At the r2SCAN+D3(BJ) level, Sn_In (site 1 of 2) in In2AlAs3 [#186] (substitution level 1/16) (remark: doubtful) shows a theoretical widest gap near the Fermi level of 0.437 eV.